Simulation summary

| Compound | Space group | Theory | Pr 5d PDOS per atom integrated over occupied states | Mean energy of the filled praseodymium 5d states measured from the Fermi level [eV] | Sn 5s PDOS per atom integrated over occupied states | Mean energy of the filled tin 5s states measured from the Fermi level [eV] | Sn 5p PDOS per atom integrated over occupied states | Mean energy of the filled tin 5p states measured from the Fermi level [eV] |
|---|---|---|---|---|---|---|---|---|
| Pr5Sn4 | Pnma | r2SCAN meta-GGA | 2.1 | -1.64 | 1.4 | -6.97 | 3.0 | -1.64 |